{"compound": "isolated W adatom on Cu(110) under 1.5% biaxial compressive strain", "method": "r2SCAN+rVV10", "nearest-neighbor Cu distance at the saddle point of the minimum-barrier hop [Å]": 2.43, "saddle-point height over the outermost atom of the clean surface, lowest-energy hopping path [Å]": 1.07, "q_Bader at the saddle point of the easiest hop [e]": 0.31, "adatom spin moment magnitude (Hirshfeld) at the lowest-barrier hopping saddle point [μB]": 2.40}